Simulation summary

CuAu-ordered CuInTe$_2$ by r²SCAN+rVV10 => energy spacing of the two uppermost valence bands 0.00 eV
Y$_3$Ag$_3$TiS$_8$ (R$\bar{3}$m) by r²SCAN => energy spacing of the two uppermost valence bands 0.15 eV
AgAlSiO4 (R3c) by r²SCAN => energy spacing of the two uppermost valence bands 0.00 eV
NbICl$_3$ (Immm) by r²SCAN+rVV10 => energy spacing of the two uppermost valence bands 0.57 eV
C$_{14}$H$_{15}$FN$_2$O$_2$S (P$\bar{1}$) by r²SCAN+rVV10 => energy spacing of the two uppermost valence bands 0.06 eV
CaCo2O4 (Pnma) by r²SCAN+U => energy spacing of the two uppermost valence bands 0.00 eV
RbBeF$_3$ (P2$_1$2$_1$2$_1$) by r²SCAN => energy spacing of the two uppermost valence bands 0.00 eV
TlIn$_5$S$_6$ (P2$_1$/m) by r²SCAN+rVV10 => energy spacing of the two uppermost valence bands 0.34 eV
C$_{10}$H$_6$F$_3$LiN$_6$ (P$\bar{1}$) by r²SCAN+rVV10 => energy spacing of the two uppermost valence bands 0.09 eV
C$_4$H$_{14}$GaN (Pnma) by r²SCAN+rVV10 => energy spacing of the two uppermost valence bands 0.00 eV
Na$_2$HfSe$_3$ (C2/m) by r²SCAN => energy spacing of the two uppermost valence bands 0.00 eV
Mg(NH$_3$)$_2$Cl$_2$ (Imma) by r²SCAN+rVV10 => energy spacing of the two uppermost valence bands 0.35 eV
Ac$_2$SiI$_2$ (R$\bar{3}$m) by r²SCAN+rVV10 => energy spacing of the two uppermost valence bands 0.00 eV
Rb2KTlCl4 (P2/m) by r²SCAN+rVV10 => energy spacing of the two uppermost valence bands 0.99 eV
Ba2OTe (P4/nmm) by r²SCAN+rVV10 => energy spacing of the two uppermost valence bands 0.00 eV
Dy$_4$Te$_3$S$_4$ (C2/m) by r²SCAN+rVV10 => energy spacing of the two uppermost valence bands 0.18 eV
BaPtF$_6$ (R$\bar{3}$) by r²SCAN => energy spacing of the two uppermost valence bands 0.00 eV
SrCuSbOSe$_2$ (P2$_1$/m) by r²SCAN => energy spacing of the two uppermost valence bands 0.01 eV
Cs2Se5 (P212121) by r²SCAN+rVV10 => energy spacing of the two uppermost valence bands 0.00 eV
Al2GeO5 (Cmcm) by r²SCAN => energy spacing of the two uppermost valence bands 0.00 eV
ordered Rb$_{0.2}$Na$_{0.8}$Br (C2/m) by r²SCAN+rVV10 => energy spacing of the two uppermost valence bands 0.00 eV
C$_4$H$_9$NO$_3$ (P2$_1$2$_1$2$_1$) by r²SCAN+rVV10 => energy spacing of the two uppermost valence bands 0.00 eV
C$_6$H$_{12}$F$_6$N$_2$OSi (P2$_1$) by r²SCAN+rVV10 => energy spacing of the two uppermost valence bands 0.00 eV
cristobalite-like GeSe$_2$ (I$\bar{4}$2d) by r²SCAN+rVV10 => energy spacing of the two uppermost valence bands 0.27 eV